Within harmonic transition-state theory on r2SCAN+rVV10//rev-vdW-DF2, the reaction H2* → 2 H* on Ru(0001) precovered with 6.9 CH3 per nm² (1.02 nm² cell) (remark: the same calculation in rev-vdW-DF2 missed its lab check on clean surfaces' barriers) is found to have a base-10 logarithm of the per-site reverse rate constant in s⁻¹ at 300 °C and unit coverages of 9.6 and a log10 of the probability of reaction per impinging gas molecule at 300 °C, provided the layer does not block it of 0.0.